With PBEsol, we obtain for the band of the Si-O stretch of O bonded to Ru and Si (one mode per cell) at the reacting site after the step O-H* + RuCpEt(CO)2 → O-Ru(C5H5)(CO)2* + C2H6 on α-cristobalite SiO$_{2}$(101) surface with 4.9 single silanol groups per nm² (cell area 1.6 nm²) (remark: such values missed their lab check in r2SCAN+rVV10; the product may have lower forms) a harmonic wavenumber of 969 cm-1.

With PBEsol, we obtain for the band of the O-H stretch of hydrogen-bonded OH bonded to two Hf (one mode per cell) at the reacting site before the step O-H* + O-MoO2Cl* → (O)2MoO2* + HCl (earlier: MoO2Cl2 binds at O-H and loses Cl as HCl) on hydroxyl-covered monoclinic HfO$_{2}$(001) with 7.6 bridged OH groups per nm² (cell area 1.1 nm²) (remark: such values missed their lab check in r2SCAN+rVV10) a harmonic wavenumber of 2602 cm-1.